First-principles data

ferroelectric Pca2_1 Hf₀.₅Zr₀.₅O₂(001) film sandwiched between Ti-terminated TiN(111) electrodes under short-circuit conditions, 8 cation planes thick, ordered alloy, rock-salt TiN strained to fit the film, abrupt single-domain model, polarization counted from cubic fluorite, with Zr in place of all the outermost cations at its top interface, polarized away from the top interface, at the interface that the polarization points away from by r2SCAN+rVV10 (remark: not checked against measurements; the film became distorted at an interface) => d_int (last cation plane of the film to first plane of the electrode) 2.77 angstrom, buckling of the first electrode layer 0.17 angstrom, QTAIM charge per unit area on the closer half of the electrode 5.93 e/nm², Bader atomic charge averaged over the film's outermost O atoms -1.42 e, maximum height of the film's O atoms above its outermost cation plane 1.67 angstrom